First-principles data

We ran r2SCAN-D4/SMD//B3LYP-D4 on the Si–N bond-breaking reaction of Si(NH₂)₂F-NHSiH₃ (a cluster representing silicon nitride) with HF and H₃PO₄ in water (3 additional explicit water molecules, 1 M preassociated etchant, associative pathway) (remark: this method missed its lab check) and found that its free energy of the pre-reaction complex with respect to the isolated reactants at 25 °C is -7.1 kJ mol⁻¹, its Gibbs free energy of the first transition state (Si-F bond formation) relative to the separated reactants at 25 °C is 5.7 kJ mol⁻¹, its ΔG of the first intermediate (adduct) vs. separated reactants at 25 °C is -67.2 kJ mol⁻¹, its relative Gibbs energy of the adduct INT2 (25 °C, separated reactants as zero) is -78.3 kJ mol⁻¹, its ΔG(TS3, Si–O formation) vs. separated reactants at 25 °C is -49.1 kJ mol⁻¹ and its Gibbs free energy of the third intermediate (adduct) relative to the separated reactants at 25 °C is -90.1 kJ mol⁻¹.
We ran LC-ωPBE-D3(BJ)/SMD//B3LYP-D4 on the aqueous cleavage of the Y-O bond of Y(OH)2(H2O)-OY(OH)2(H2O) (a cluster model of Y2O3) by HCl (3 further explicit waters, etchant at 1 mol/L, its parts already together, a path on which the metal first binds the new group) (remark: this method missed its lab check; includes the metal's uptake of water; the metal may hold too few waters; forms with a further bridge, which can be much lower, were left out) and found that its free energy of the pre-reaction complex with respect to the isolated reactants at 25 °C is -131.6 kJ mol⁻¹, its Gibbs free energy of the first transition state (Y-Cl bond formation) relative to the separated reactants at 25 °C is -109.7 kJ mol⁻¹, its G_rel of the intermediate after coordination of a new non-water ligand to the metal and before bond cleavage (25 °C, reference: separated reactants) is -122.8 kJ mol⁻¹, its Gibbs energy at 25 °C of the second transition state, where the yttrium–oxygen bond breaks, referenced to infinitely separated reactants is -81.0 kJ mol⁻¹ and its relative Gibbs energy of the post-reaction complex (25 °C, separated reactants as zero) is -88.9 kJ mol⁻¹.
When the breaking of the silicon-silicon bond in SiH(SiH₃)₂-SiH₃ (a molecular model of silicon) by H₃PO₄ under aqueous conditions (direct reaction in 1 M etchant without forming an adduct, 3 extra explicit solvent waters) is calculated with r2SCAN-D4/SMD//B3LYP-D4 (remark: this method missed its lab check), the free energy of the pre-reaction complex with respect to the isolated reactants at 25 °C is 31.2 kJ mol⁻¹, the ΔG_TS vs. isolated reactants (Si–O formation + Si–Si scission + 2 H transfers, T = 25 °C) is 145.3 kJ mol⁻¹ and the relative Gibbs energy of the post-reaction complex (25 °C, separated reactants as zero) is -25.6 kJ mol⁻¹.
We ran LC-ωPBE-D3(BJ)/SMD//B3LYP-D4 on the aqueous cleavage of the Si-O bond of Si(OSi(OH)3)(OH)2-OSi(OH)3 (a cluster model of SiO2) by HF2⁻ (associative attack at 1 molar etchant, with 3 more water molecules included explicitly) (remark: this method missed its lab check) and found that its free energy of the pre-reaction complex with respect to the isolated reactants at 25 °C is -9.3 kJ mol⁻¹, its ΔG‡(TS1) vs. separated reactants (Si–F formation + H transfer, 25 °C) is 36.6 kJ mol⁻¹, its ΔG of the first intermediate (adduct) vs. separated reactants at 25 °C is 24.0 kJ mol⁻¹, its relative Gibbs energy of the adduct INT2 (25 °C, separated reactants as zero) is 28.3 kJ mol⁻¹, its relative Gibbs energy of TS3 (Si-O scission, 25 °C, separated reactants = 0) is 36.2 kJ mol⁻¹ and its relative Gibbs energy of the post-reaction complex (25 °C, separated reactants as zero) is 0.3 kJ mol⁻¹.
When the aqueous cleavage of the Si-Si bond of SiH3-SiH3 (a cluster model of silicon) by two HF (3 additional explicit water molecules, 1 M preassociated etchant, direct pathway without adduct formation) is calculated with PBE0-D3(BJ)/SMD//B3LYP-D4 (remark: this method missed its lab check), the free energy of the pre-reaction complex with respect to the isolated reactants at 25 °C is 27.1 kJ mol⁻¹, the ΔG_TS vs. isolated reactants (Si–F formation + Si–Si scission + 5 H transfers, T = 25 °C) is 119.7 kJ mol⁻¹ and the relative Gibbs energy of the post-reaction complex (25 °C, separated reactants as zero) is -34.2 kJ mol⁻¹.
When splitting of Si(OSiH₃)₂(OH)–CH₃ (a cluster mimicking low-k organosilica) at the Si–C bond by HF under aqueous conditions (associative attack at 1 molar etchant, with 3 more water molecules included explicitly) is calculated with ωB97M-V/SMD//B3LYP-D4 (remark: this method missed its lab check), the free energy of the pre-reaction complex with respect to the isolated reactants at 25 °C is 27.0 kJ mol⁻¹, the first transition-state Gibbs energy referenced to infinitely separated reactants (silicon–fluorine bond formation and 2 hydrogen transfers, 25 °C) is 69.5 kJ mol⁻¹, the relative Gibbs energy of the intermediate adduct (25 °C, separated reactants taken as zero) is 61.7 kJ mol⁻¹, the Gibbs free energy of TS2 (Si–C bond cleavage with H transfer) relative to the separated reactants at 25 °C is 171.7 kJ mol⁻¹ and the relative Gibbs energy of the post-reaction complex (25 °C, separated reactants as zero) is -82.7 kJ mol⁻¹.
We ran LC-ωPBE-D3(BJ)/SMD//B3LYP-D4 on the aqueous oxidation of the Si-Ge bond of Si(OH)3-GeH3 (a cluster model of SiGe) by HO2⁻ (3 further explicit waters, etchant at 1 mol/L, multistep oxidation) (remark: this method missed its lab check) and found that its free energy of the pre-reaction complex with respect to the isolated reactants at 25 °C is -17.5 kJ mol⁻¹, its Gibbs free energy of the first transition state (Si-O bond formation) relative to the separated reactants at 25 °C is 25.6 kJ mol⁻¹, its relative Gibbs energy of the intermediate adduct (25 °C, separated reactants taken as zero) is 8.8 kJ mol⁻¹, its Gibbs free energy change from the free reactants to the second transition state (Ge–O bond forms as the Si–Ge and O–O bonds break and hydrogen is transferred) at 25 °C is 46.3 kJ mol⁻¹ and its relative Gibbs energy of the post-reaction complex (25 °C, separated reactants as zero) is -463.2 kJ mol⁻¹.
We ran PBE0-D3(BJ)/SMD//B3LYP-D4 on the aqueous oxidation of the Si-H bond of Si(GeH3)(OH)2-H (a cluster model of SiGe) by H2O2 (3 further explicit waters, etchant at 1 mol/L, multistep oxidation) (remark: this method missed its lab check) and found that its free energy of the pre-reaction complex with respect to the isolated reactants at 25 °C is 15.3 kJ mol⁻¹, its relative Gibbs energy of the intermediate adduct (25 °C, separated reactants taken as zero) is 74.9 kJ mol⁻¹, its free energy of the second transition state (H–O bond forming, Si–H and O–O bonds breaking, hydrogen transfer) with respect to the isolated reactants at 25 °C is 101.4 kJ mol⁻¹ and its relative Gibbs energy of the post-reaction complex (25 °C, separated reactants as zero) is -435.7 kJ mol⁻¹.
We ran r2SCAN-D4/SMD//B3LYP-D4 on the aqueous-phase attack of the OH⁻ ion that cleaves the Si–N bond of Si(NH₂)₃-NHSi(OH)₃ (a cluster representing silicon nitride) (associative attack at 1 molar etchant, with 3 more water molecules included explicitly) (remark: this method missed its lab check) and found that its free energy of the pre-reaction complex with respect to the isolated reactants at 25 °C is -10.5 kJ mol⁻¹, its ΔG‡(TS1) vs. separated reactants (Si–O formation + H transfer, 25 °C) is 38.7 kJ mol⁻¹, its ΔG of the first intermediate (adduct) vs. separated reactants at 25 °C is 28.0 kJ mol⁻¹, its relative Gibbs energy of the adduct INT2 (25 °C, separated reactants as zero) is -18.2 kJ mol⁻¹, its G_rel of the 3rd TS (2 H transfers, T = 25 °C, separated reactants as reference) is 2.5 kJ mol⁻¹ and its Gibbs free energy of the third intermediate (adduct) relative to the separated reactants at 25 °C is -16.9 kJ mol⁻¹.
When aqueous-phase scission of the germanium–oxygen bond in Ge(OH)₂F-OGe(OH)₃ (a molecular model for GeO₂) by the OH⁻ ion (associative attack at 1 molar etchant, with 3 more water molecules included explicitly) is calculated with ωB97M-V/C-PCM//B3LYP-D4 (remark: this method missed its lab check), the free energy of the pre-reaction complex with respect to the isolated reactants at 25 °C is -42.0 kJ mol⁻¹, the ΔG‡(TS1) vs. separated reactants (Ge–O formation + H transfer, 25 °C) is -26.9 kJ mol⁻¹, the relative Gibbs energy of the intermediate adduct (25 °C, separated reactants taken as zero) is -88.5 kJ mol⁻¹, the Gibbs energy at 25 °C of the second transition state, where the germanium–oxygen bond breaks, referenced to infinitely separated reactants is -27.9 kJ mol⁻¹ and the relative Gibbs energy of the post-reaction complex (25 °C, separated reactants as zero) is -72.6 kJ mol⁻¹.
When the aqueous oxidation of the Ge-Ge bond of Ge(GeH3)(OH)2-GeH3 (a cluster model of germanium) by peracetic acid with HF (microsolvated by 3 additional waters, 1 M etchant with its components preassociated, oxidation via a stepwise route) is calculated with ωB97M-V/SMD//B3LYP-D4 (remark: this method missed its lab check), the free energy of the pre-reaction complex with respect to the isolated reactants at 25 °C is 8.7 kJ mol⁻¹, the relative Gibbs energy of the intermediate adduct (25 °C, separated reactants taken as zero) is 20.7 kJ mol⁻¹ and the relative Gibbs energy of the post-reaction complex (25 °C, separated reactants as zero) is -370.6 kJ mol⁻¹.
When the aqueous oxidation of the Si-Si bond of Si(AsH2)(SiH3)(OH)-SiH3 (a cluster model of silicon with arsenic) by peracetic acid (microsolvated by 3 additional H2O, c(etchant) = 1 mol/L, oxidation in multiple steps) is calculated with LC-ωPBE-D3(BJ)/SMD//B3LYP-D4 (remark: this method missed its lab check), the free energy of the pre-reaction complex with respect to the isolated reactants at 25 °C is 14.1 kJ mol⁻¹, the ΔG‡(TS1) vs. separated reactants (Si–O formation + H transfer, 25 °C) is 76.2 kJ mol⁻¹, the relative Gibbs energy of the intermediate adduct (25 °C, separated reactants taken as zero) is 77.0 kJ mol⁻¹, the ΔG(TS2) vs. separated reactants (Si–O forming, Si–Si and O–O breaking, 25 °C) is 103.7 kJ mol⁻¹ and the relative Gibbs energy of the post-reaction complex (25 °C, separated reactants as zero) is -500.1 kJ mol⁻¹.